Simulation summary

[r2SCAN] Pt₃TeS₂Se₃, two-dimensional (2D) nanosheet: lattice constant a = 3.691 Å, lattice constant b = 19.18 Å, height between the outermost atoms = 2.860 Å